Compound & Theory & Remark & Result \\
\hline
SiGe (110) covered by NbO & DFT-r2SCAN & - & interfacial energy σ 0.34 J/m2 \\
crystalline Nb3ZrN4 on amorphous ZrO2 with 4.5 O/nm² between them & DFT-r2SCAN & a learned potential made the glass; this method failed its lab check & eWF 4.444 eV \\
Pnma BaSi2O5(100) on F-43m ZnS(111)A & r2SCAN+rVV10 with HSE06 band edges & - & valence-band edge of BaSi2O5 above that of ZnS -1.62 eV; conduction-band edge of BaSi2O5 above that of ZnS 1.65 eV \\
β-Ga2O3 (100) covered by LaPd5 & DFT-r2SCAN & - & interfacial energy σ -0.38 J/m2 \\
NiSb2 (010) on top of Sb (0001) & r2SCAN+rVV10 & - & work of separation per unit area 0.54 J/m2; shortest nearest-neighbor distance across the interface 3.05 Å; V_CPD 0.64 eV \\
La2SiO5 (10-1) with a hexagonal MoTe2 (0001) overlayer & r2SCAN+rVV10 with HSE06 band edges & - & valence-band edge of MoTe2 above that of La2SiO5 1.88 eV; conduction-band edge of MoTe2 above that of La2SiO5 -3.15 eV \\
ZrTe2 (0001)/PbZrO3 (011) & r2SCAN+rVV10 with HSE06 band edges & this method failed a lab check: a barrier's change between two metals on one substrate & electron barrier height 2.07 eV; hole barrier height 1.47 eV \\
interface of ZnS0.5Te0.5 with Zn0.8125Mg0.1875S0.75Te0.25, pseudomorphic on GaAs(001) & HSE06+SOC & - & conduction-band edge of Zn0.8125Mg0.1875S0.75Te0.25 above that of ZnS0.5Te0.5 -0.286 eV; valence-band edge of ZnS0.5Te0.5 above that of Zn0.8125Mg0.1875S0.75Te0.25 0.477 eV; calculated bandgap of ZnS0.5Te0.5 2.154 eV; calculated bandgap of Zn0.8125Mg0.1875S0.75Te0.25 2.345 eV \\